Calculated properties

* MoF6 adsorbed on CO-precovered Mo(321) with 7.2 CO per nm², A = 1.11 nm²: rev-vdW-DF2 (remark: the layer rearranges into a higher form than its reference, and a lower one may exist; an adsorbed state may be short-lived) Bader charge on the adsorbate (net) -1.18 e, adsorption-induced work function change 0.50 eV, maximum harmonic vibrational wavenumber of the adsorbate 690 cm-1
* gaseous Co(OMe)2, name: dimethoxocobalt: binary-encounter-Bethe (BEB) theory on Hartree-Fock orbitals with an ωB97M-V threshold (remark: not checked against measurements) electron-impact total ionization cross section (TICS) at 10 eV 0.0270 Å², electron-impact total ionization cross section (TICS) at 12 eV 0.238 Å²
* Janus monolayer of SnS-type SiGeTe2 with the SiTe half above and the GeTe half below, uniform polarization reversal at fixed lattice: HSE06 on r²SCAN+rVV10 geometries (remark: not checked against measurements; not at this method's own saddle) ferroelectric switching barrier 113.48 meV per 4-atom cell
* amorphous indium gallium zinc oxide with an atomic ratio of In:Ga:Zn = 2:1:3, O atom (bonded to 2 In and 2 Zn; 3.47 Å from the defect) at interstitial H (charge +1; as a hydroxyl; nearest metals Zn at 2.4 Å, Zn at 2.5 Å, Zn at 2.6 Å, Ga at 2.9 Å and Zn at 3.2 Å): r2SCAN (remark: such values missed their lab check; a learned potential made the glass; includes a lasting rearrangement of the glass; the sign means little, as η is near 1) ¹⁷O quadrupolar coupling constant C_Q -2.29 MHz, EFG tensor asymmetry 0.94